According to r2SCAN+rVV10 on rev-vdW-DF2 geometries, an ordered monolayer of the phosphonic acid C10H6F17O3P (R-PO(OH)2 → RPO3* + H2, R = 1H,1H,2H,2H-perfluorodecyl) on bare Rh(111) (3.22 molecules per nm², 2 per cell) (remark: this kind of calculation missed its lab check; such changes were mostly too negative) has a change in work function on coating of 1.24 eV. According to r2SCAN+rVV10, a cluster of 2 Re atoms on the bare GaN(10-10) surface (lowest flat-lying form) has a shortest Re-Re distance within the cluster of 2.19 Å, a shortest distance to a surface N atom of 1.99 Å, a net Bader charge on the cluster of 0.54 e, a net Hirshfeld spin moment on the cluster of 0.0 μB and an adhesion energy against the free cluster frozen in this shape (positive if bound) of 6.09 eV. According to RPBE//rev-vdW-DF2, Al(CH3CH(CH2)CH3)(hfac) adsorbed on Al/Cu-terminated η2-CuAl(001) (axes b < c < a) (hfac: hexafluoroacetylacetonate) (remark: the same calculation in rev-vdW-DF2 missed its lab check) has a formation energy (against Al(s), CH4(g), H2O(g), HF(g) and H2(g)) of 11.92 eV. At the B2GP-PLYP-D3(BJ)//ωB97X-D3(BJ) level, gaseous RuO3 (name: ruthenium trioxide) (remark: not checked against measurements; spin-contaminated; this method's vertical and adiabatic electronic energies are in an impossible order, so at least one is poor) shows an adiabatic electron affinity of 2.44 eV. According to ωB97M-V//ωB97X-D3(BJ), the gas-phase ligand exchange WH2Cp2 + Al(C2H5)3 → WH(C2H5)Cp2 + AlH(C2H5)2 (remark: not checked against measurements) has an activation enthalpy at 298 K (from separated reactants, singlet path) of 146.9 kJ/mol. According to DFT-HSE06, Pt_Ti in rutile TiO2 (charge +1, spin 1/2, about C1 symmetry, nucleus: O with 1 Pt at 1.90 Å and 2 Ti at 2.12 to 2.15 Å, with the most spin) has a principal ¹⁷O hyperfine value (smallest in size) of 40.0 MHz, a principal ¹⁷O hyperfine value (middle in size) of 42.7 MHz, a principal ¹⁷O hyperfine value (largest in size) of -211 MHz and a core-polarization part of the isotropic ¹⁷O hyperfine coupling of 73.7 MHz. According to DFT-HSE06, a nearest-neighbor V_Hf–W_Hf pair in baddeleyite-type HfO2 (charge -3, spin 1/2, about C1 symmetry, nucleus: O with 1 W at 1.96 Å and 2 Hf at 2.09 to 2.15 Å, 1.96 Å from the atom with the most spin) has an isotropic ¹⁷O hyperfine coupling a of 0.12 MHz, an axial ¹⁷O hyperfine coupling b (A∥ = a + 2b) of -5.72 MHz, a quadrupole coupling eQVzz/h of ¹⁷O of -2.97 MHz, a field-gradient asymmetry η of 0.77, a net spin on the atom (in its Voronoi cell) of 0.044 electrons and a net p spin on the atom (in its PAW sphere) of 0.013 electrons. At the DFT-PBEsol level, a single Sn adatom on Pt(100) (remark: the same calculation in r2SCAN+rVV10 missed its lab check on barriers) shows a hopping diffusion barrier in the easiest direction of 0.853 eV and a barrier for exchange with a surface atom of 0.809 eV. According to HSE06 ΔSCF on r2SCAN+rVV10 geometries, a C atom (in C3H7O2V; bonded to 3 H and C; one of 2 alike) of the adsorbed product of the step O-VO(OiPr)2* + H → O-VO(OiPr)* + iPrOH (earlier: VO(OiPr)3 binds at O-H and loses OiPr as iPrOH) on α-cristobalite SiO2(101) with 4.9 Q³ silanols/nm² (coverage 0.61 per nm²) (remark: its lab check passed, but had no case like this; the product may have lower forms) has a core-level C 1s binding energy (from the vacuum level of the adsorbate-free surface, calibrated to one measured line) of 289.95 eV. According to HSE06 (partly with r2SCAN force constants) + T-matrix, vanadium at the carbon position in 4H-SiC (4H polytype, quasi-cubic (k) C site, neutral, 3 unpaired electrons, V relaxed off the site, like an interstitial beside a vacancy) (remark: not checked against measurements; leaves out scattering by the defect's spin or reorientation; from a small supercell, whose images affect the defect strongly) has a lowest resonant phonon-scattering frequency (sharp or broad, from the scattering phase shifts) of 5.9 THz. At the DD-PBE0 on HSE06 geometries level, N on O's site next to interstitial Li in β-Ga2O3 (C2/m) (charge +1, spin 1/2, on the O site with 3 Ga at a mean 1.87 Å, about C1 symmetry, nucleus: N with 3 Ga at 1.89 to 1.95 Å, part of the defect and with the most spin) shows an isotropic ¹⁴N hyperfine coupling a of 35.0 MHz, an axial ¹⁴N hyperfine coupling b (A∥ = a + 2b) of 41.6 MHz, a quadrupole coupling eQVzz/h of ¹⁴N of 4.25 MHz and a net spin on the atom (in its Voronoi cell) of 0.892 electrons. According to transition-state theory on rev-vdW-DF2 with r2SCAN+rVV10's prefactor, a single Hf adatom on 1L-WSe2 (remark: the same calculation in r2SCAN+rVV10 missed its lab check on barriers; the adatom is metastable, as it's lower once it enters or rearranges the surface) has a rate per path of hopping in the easiest direction (25 °C) of 42 s⁻¹, a rate per path of hopping in the easiest direction (100 °C) of 7200 s⁻¹, a rate per path of hopping in the easiest direction (250 °C) of 2.6e+06 s⁻¹ and a rate per path of hopping in the easiest direction (400 °C) of 6.8e+07 s⁻¹. At the RPBE on rescaled rev-vdW-DF2 geometries level, the Al/Co-terminated (110) face of CoAl with one rhodium atom substituted at a top-layer aluminum site (remark: the same calculation in rev-vdW-DF2 missed its lab check on pure metals) shows a substitution energy (Rh taken from solid Rh, Al returned to solid Al) of 1.50 eV and a segregation energy (from the like site 4.1 Å deep, negative if this site is favored) of -0.57 eV. According to PBEsol on HSE06 geometries, vanadium at the zirconium position in m-ZrO2 (charge +2, spin 1/2, about C1 symmetry, nucleus: Zr with 7 O at 2.03 to 2.23 Å, 2.22 Å from the atom with the most spin) (remark: not checked against measurements; a lower, rearranged state exists) has a quadrupole coupling eQVzz/h of ⁹¹Zr of -35.6 MHz. According to rev-vdW-DF2, the reaction CH3CCH* → CH2CCH* + H* on Al/Ru-terminated RuAl(110) (remark: not checked against measurements) has a reaction energy (each species adsorbed separately) of 0.31 eV. At the PBE0-D3(BJ) on r2SCAN+rVV10 geometries level, the reaction Si-O + NH3 → Si-NH2 + H-O of one molecule with one Si-O bond in amorphous Zn2SiO4 (at one 1.65 Å bond picked for a low product, with the attacked Si bonded to 4 O, and the leaving O to 1 Si and 2 Zn at angles of 119° and 123° to the bond) (remark: barely checked against measurements; a learned potential made the glass; other bonds change too; probably about 0.2 eV too low, to judge by coupled cluster on molecules; the search is unsure in glasses with a metal) shows a transition-state energy (relative to the free gas and the empty glass) of 1.70 eV. According to r2SCAN+rVV10, the ligand transfer F* + B(NMe2)3 → NMe2* + BF(NMe2)2, which hands NMe2 to a top Zn atom (originally bonded to 4 F and 1 O) on fluorinated wurtzite ZnO(10-10), with 11.9 F per nm² (1.34 nm² cell) (remark: not checked against measurements; its electronic state is in doubt; the surface is metastable, as it has a lower form) has an adsorption energy before reaction (negative if bound) of -0.94 eV. According to PBEsol ΔSCF on r2SCAN+rVV10 geometries, an F atom (in C4F3; bonded to C; F-C 1.33 Å) of reacted hexafluorobutadiene (split into 3 × F (on La) and C4F3 (on La and O)) on bare hexagonal La2O3(0001) (coverage 0.83 per nm²) (remark: its lab check passed, but had no case like this; other products may be lower; a little less sure, as it converged slowly) has a core-level F 1s binding energy (from the vacuum level of the adsorbate-free surface, calibrated to one measured line) of 692.62 eV. According to LDA on r2SCAN+rVV10 geometries, a wurtzite Al0.67Sc0.33N(0001) film sandwiched between two Pd(110) electrodes under short-circuit boundary conditions (8 cation planes thick, ordered alloy with zigzag chains of the rarer cation, fcc Pd strained to fit the film, abrupt single-domain model) (remark: the same calculation in HSE06 missed its lab check; the electrode is strained by up to 5.6%; an electrode reconstructed) has an electron barrier (interface that the polarization points away from) of 1.83 eV, an electron barrier (interface that the polarization points toward) of 1.12 eV, a hole barrier (interface that the polarization points away from) of 0.67 eV and a hole barrier (interface that the polarization points toward) of 1.38 eV. At the r2SCAN+rVV10 level, the band of the symmetric N-C stretch of CH3 bonded to N (2 modes per cell) at the reacting site after the step Si-H* + HfCp(NMe2)3 → Si-Hf(C5H5)(NMe2)2* + HNMe2 on H/Si(100)-(2×1) at 1 ML coverage (one H on each dimerized Si) (1.2 nm² cell) (remark: the product may have lower forms) shows a harmonic wavenumber (intensity-weighted mean) of 956 cm-1 and a harmonic wavenumber with D in place of H of 829 cm-1. According to rev-vdW-DF2//r2SCAN+rVV10, the reaction Al* + 3 F* + 2 CO(g) → Al vacancy + AlF3(CO)2(g) at a top Al atom (originally bonded to 6 F) on α-AlF3(01-12) at the hexacoordinated surface site (1.92 nm² cell) (remark: not checked against measurements) has an overall reaction energy per atom removed of 3.83 eV. At the HSE06 on r2SCAN geometries level, an O atom (bonded to 3 In and 1 Zn; 2.42 Å from the defect) at an O vacancy holding two H (charge +2; as one H on metal and a hydroxyl; the missing O was bonded to 3 In; nearest metals In at 1.9 Å, In at 2.2 Å, In at 2.7 Å, In at 3.1 Å and In at 3.3 Å) in amorphous In-Zn-O with In:Zn = 5:1 (remark: such values missed their lab check; a learned potential made the glass) shows a quadrupole coupling C_Q of ¹⁷O of 3.53 MHz. At the HSE06 on r2SCAN geometries level, an In atom (bonded to 6 O; to 5 O without the defect; 3.70 Å from the defect) at an O vacancy holding one H (charge -1; as H on metal; the missing O was bonded to 3 Ga; nearest metals Ga at 1.6 Å, Ga at 2.1 Å, Ga at 2.9 Å, In at 3.1 Å and In at 3.4 Å) in amorphous In-Ga oxide (In:Ga = 1:2) (remark: such values missed their lab check, which had only other elements; a learned potential made the glass; metals trap two of the electrons, and in HSE06 such forms are almost never as stable as charge +1; includes a lasting rearrangement of the glass) shows a quadrupole coupling C_Q of ¹¹⁵In of -269 MHz. At the harmonic transition-state theory on optB88-vdW//rev-vdW-DF2 level, MoO2I2* → MoOI2* + O* on Mo(110) precovered with 5.3 I/nm² (1.12 nm² cell) (remark: the same calculation in rev-vdW-DF2 missed its lab check on clean surfaces' barriers; the barrier may be too high, as the path starts above the reactants' lowest state; the layer rearranges into a higher form than its reference, and a lower one may exist; may be too fast, as any rise to the separated fragments isn't counted) shows a log10 of the reaction probability per collision from the gas (300 °C, if the layer doesn't block it) of 0.0. According to DFT-r2SCAN, α-Ga2O3 (R-3c) with H on 2.08% of the O sites (1.3×10²¹ cm⁻³) (periodic array of neutral dopants, at the undoped r2SCAN lattice, no spin-orbit coupling) (remark: not checked against measurements) has a shift of the valence band edge on doping (aligned at the host's cores) of -0.041 eV, a spectral weight kept by the valence band edge of 93 %, a share of the valence band edge on H of 0.1 %, a shift of the conduction band edge on doping (aligned at the host's cores) of 0.148 eV, a spectral weight kept by the conduction band edge of 94 % and a share of the conduction band edge on H of 1.5 %. At the DFT-r2SCAN level, O interstitial near the m-ZrO2(001)/a-SiO2 interface (2.4 Å into the monoclinic ZrO2 from interface 1, bonded to 1 O at charge +2, bonded to 1 Si + 1 Zr at charge -2) (remark: one site in one model; includes a wider rearrangement of the stack; the defect moves or rebonds away from this site; not converged with the cell's size; its depth differs with its charge; the same calculation in HSE06 missed its lab check) shows an effective correlation energy U (charge +1) of -1.86 eV. At the DFT-r2SCAN level, an O atom (bonded to 2 In and 1 Ga; 2.84 Å from the defect) at an O vacancy (charge 0; the missing O was bonded to 2 In and 2 Ga; nearest metals Ga at 1.7 Å, In at 2.3 Å, Ga at 2.4 Å, In at 2.5 Å and Ga at 3.5 Å) in amorphous In-Ga-O with In:Ga = 3:1 (remark: not checked against measurements; a learned potential made the glass; the structure isn't a minimum in HSE06; it may ionize in a larger cell; with the core hole its sign may differ) shows an initial-state O 1s binding-energy shift (relative to its element's mean in the defect-free film) of -0.09 eV and an initial-state O 1s binding-energy shift (relative to the same atom without the defect) of 0.01 eV. According to RPBE, the Mo adatom on Si-terminated C11b MoSi2(112) (top atoms shifted to the lowest form found in the cut's own cell) (remark: the same calculation in r2SCAN missed its lab check on pure metals' adatoms; a lower path may exist; may depend on the cell's size; uses lower magnetic states in which it wasn't relaxed; this form of the face wouldn't be stable in equilibrium) has a migration barrier (along [11-1]) of 1.41 eV, a migration barrier (across [11-1]) of 1.51 eV and a migration barrier counted from the lowest metastable state on its path (across [11-1]) of 0.70 eV. At the r2SCAN on r2SCAN+rVV10 geometries level, an O atom (in a molecule with no bond to the surface; bonded to C and Ir; one of 6 alike) of intact adsorbed Ir(acac)3 on hydroxylated α-Al2O3(0001), with 15.3 bridging OH per nm² (coverage 0.73 per nm²) shows a Bader charge of O (ground state) of -1.11 e, a Bader charge of O (with the core hole, counting its charge) of -0.69 e and an adsorbate's gain of Bader electrons with the core hole (which overstates the charge transfer) of 0.05. At the rev-vdW-DF2 level, an ordered monolayer of the carboxylic acid C13H26O2 (R-COOH → RCOO* + ½ H2, R = dodecyl) on bare Al(111) (3.63 molecules per nm², 1 per cell) (remark: not checked against measurements) shows a work function of the uncoated surface of 4.30 eV. At the r2SCAN+rVV10 level, a short-circuited V(001)/PbZr0.5Ti0.5O3(001)/V(001) capacitor with a tetragonal P4mm film (16 cation planes thick, ending in (Zr,Ti)O2 below and PbO above, ordered alloy, bcc V strained to fit the film, single domain) (remark: not checked against measurements; the electrode is strained by up to 5.3%; a band edge is near the Fermi level in r2SCAN+rVV10, so carriers may spill into the film; an interface reacted; carriers spilled into the film in r2SCAN+rVV10, so barriers and fields reflect a pinned band edge, not the interface) shows a difference between the polarities in the two interfaces' mean electron barrier (polarized up minus down) of -0.07 eV. According to rev-vdW-DF2, (CH3)3CNH2* → CH3C(CH2)(CH3)NH2* + H* on Ru(0001) precovered with 4.9 C2H5/nm² (1.02 nm² cell) (remark: the layer has a lower arrangement that the search missed; the layer rearranges into a higher form than its reference, and a lower one may exist; the search may have missed a lower arrangement of the layer) has a C-H distance in the transition state (breaking bond) of 1.54 Å, a magnitude of the transition state's imaginary frequency (rigid slab) of 998 cm-1, a net Bader charge on the adsorbate in the transition state of -0.07 e and a zero-point correction to the forward barrier of -0.17 eV.